First-principles data

crystal, symmetry, theory, remark, result
Y₄Zr₃O₁₂, No. 2, HSE06, -, calculated min. direct gap 5.96 eV
chlorine monofluoride (ClF), No. 8, r²SCAN+rVV10, -, magnetization M 0.00 μB/atom
Tm₂In, No. 65, r²SCAN, -, mass density 9.31 g/cm3; formation energy ΔE_cp relative to the most competing phases 82 meV per atom; electronic DOS g(E_F) 0.92 per eV per atom
ZrCrGe, No. 62, r²SCAN, -, cell volume per atom 17.2 Å3/atom
TlBiCd₃Te₅, No. 160, r²SCAN+rVV10, -, magnetization M 0.00 μB/atom
RbTa(PO₄)₂, No. 148, r²SCAN, -, cell volume per atom 15.5 Å3/atom
SrIn4, I4/mmm, PBE, -, cell volume per atom 30.4 Å3/atom
BiOI, P4/nmm, PBE, -, heat of formation -0.96 eV per atom
RbPd₂HgTl, No. 119, r²SCAN, -, K_0 50 GPa
CsK₂P, No. 164, r²SCAN, -, magnetization M 0.00 μB/atom
KLi₂NbO₄, No. 40, r²SCAN, -, calculated E_g 5.04 eV
TiWBr₆, No. 84, r²SCAN+U, -, cell volume per atom 33.8 Å3/atom
Li₅CaYbBi₃, No. 107, r²SCAN+rVV10, -, G 26.7 GPa; tensile modulus 64 GPa
MnFe₄CoSi₄, No. 8, PBE, -, heat of formation -0.44 eV per atom
KSmZrO4, Pc, r²SCAN+rVV10, -, G 30 GPa; tensile modulus 79 GPa
Na₂PtAs₂, No. 63, HSE06, -, calculated E_g 0.00 eV
Na₃Mn₂Sb₃O₁₂, No. 146, r²SCAN+U, the magnetic order is undecided, maximum local magnetic moment 4.26 Bohr magnetons; spontaneous magnetization 0.10 T; E(lowest non-FM order) − E(FM) -8 meV per magnetic atom
LiTiSi₂O₆ clinopyroxene, No. 15, r²SCAN+U, -, mass density 3.21 g/cm3; formation energy ΔE_cp relative to the most competing phases -10 meV per atom
Sr₂GeP₄, No. 43, r²SCAN, -, mass density 3.56 g/cm3; formation energy ΔE_cp relative to the most competing phases 300 meV per atom; cohesive energy 3.55 eV per atom
TlWCl₆, No. 119, r²SCAN, -, heat of formation -1.12 eV per atom
Bi₇Sb, No. 160, HSE06, -, calculated E_g 0.00 eV
BaCu₂ThSe₄, No. 12, r²SCAN+rVV10, -, cell volume per atom 26.0 Å3/atom
calcium chloride (CaCl₂), No. 137, r²SCAN+rVV10, -, magnetization M 0.00 μB/atom
Sr₂EuI₄Cl₂, No. 15, PBE, -, maximum local magnetic moment 6.85 Bohr magnetons; spontaneous magnetization 0.18 T; E(lowest non-FM order) − E(FM) 0.0 meV per magnetic atom